Q: What does r²SCAN give for Ni2Pt4Al2H (space group Pm)?
A: The max. atomic moment is 0.65 Bohr magnetons, the magnetization is 0.00 T, the absolute DOS spin polarization at EF is 0.0 % and the energy of the lowest non-ferromagnetic order relative to the ferromagnetic state is -4.8 meV per magnetic atom.

Task: estimate the GGA-PBE result for fluorite-type SnO2.
Answer: density ρ 7.36 g/cm^3, atomization energy per atom 4.50 eV per atom and electronic density of states at the Fermi level N(EF) 0.01 per eV per atom
Experiment gives SnO2 (tetragonal, P42/mnm) a density of 6950 kg/m³, or 6.95 g/cm³ (293 K) and a cohesive energy of 4.7372 eV per atom (0 K).

Q: What does r²SCAN give for TbCoGe3 (space group Cmmm) (remark: 4f levels left out)?
A: The calculated electronic band gap is 0.0 eV.

Task: estimate the VASP (PBE, rigid bands) result for H|Si1Ge2Si1|CH3 at +1.6% strain with 19×10¹² electrons per cm².
Answer: Stark-induced change in the band gap -22 meV, applied gate bias 2.54 V and capacitive effective thickness 1.82 nm

Q: What does our DFT code (PBEsol) give for Si: silicon with 3 Si removed, in charge state −2, structure 133777?
A: The E − E_initial is -1.34 eV.

Task: estimate the r²SCAN result for RbPbF3 (space group Pnma).
Answer: calculated minimum vertical gap between the valence and conduction bands 3.87 eV

Task: estimate the r2SCAN+rVV10 result for K2PtBr4 (space group P4/mmm).
Answer: average volume per atom 32 Å3/atom

Task: estimate the GGA-PBE result for ErCu2Si2 (space group I4/mmm).
Answer: density ρ 7.46 g/cm^3, energy above the convex hull of competing phases -98 meV atom⁻¹ and electronic density of states at the Fermi level N(EF) 0.24 per eV per atom

Q: What does r²SCAN give for Li2ZnS2 (space group Fdd2)?
A: The density ρ is 2.71 g/cm^3, the energy above the convex hull of competing phases is 47 meV atom⁻¹ and the atomization energy per atom is 3.36 eV per atom.

Q: What does r²SCAN give for K2ZrTeO6 (space group R3)?
A: The average volume per atom is 16 Å3/atom.

Task: estimate the r²SCAN result for Pt4Pb2Si (space group I4/mmm).
Answer: density ρ 13.83 g/cm^3, energy above the convex hull of competing phases 58 meV atom⁻¹, atomization energy per atom 5.17 eV per atom and electronic density of states at the Fermi level N(EF) 0.44 per eV per atom

Task: estimate the GGA-PBE result for the Si(O)–Si dimer bearing H3CO on the left and CH3 on the right (+1% applied strain).
Answer: steric and strain contribution to the energy 0.89 eV per dimer and ionization potential 3.89 eV